Calculated properties

1. Ga$_{2}$MnRhRu$_{2}$ (C2/m, no. 12): hybrid DFT (HSE06) (remark: not the ground state) calculated bandgap 0.00 eV
2. UCuGa (P63/mmc): hybrid DFT (HSE06) calculated bandgap 0.00 eV
3. CaGa$_{2}$N$_{4}$Si(100) (I-42m, no. 121), 7.4 Å thick layer: hybrid DFT (HSE06) calculated bandgap 1.13 eV
4. AuS$_{2}$Tl(100) (P4/mbm, no. 127), 14.8 Å thick layer: hybrid DFT (HSE06) calculated bandgap 0.93 eV